First-principles data

Formula, Space group, Case, Method, Remark, Result
Mn₂Fe₂O₇, "Fd3̄m, cubic", -, r2SCAN meta-GGA, -, volume 9.5 Å³/atom
AlSnF₇, "Imma, orthorhombic", reaction: cathode_Li, "the RPA on a reaction (on r2SCAN's orbitals, with some energies from r2SCAN)", from its rivals and with the correction of another form of a product, mean voltage with Li down to 1.5 V by the RPA 3.23 V
LaBi₃O₆, "Cmcm, orthorhombic", -, r2SCAN+rVV10, -, density 8.16 g/cm³; cohesive energy 4.84 eV/atom
V3MoO6, R3, -, "r2SCAN+U, by a search for non-collinear orders", -, net moment with spins free to turn 0.00 μB per formula unit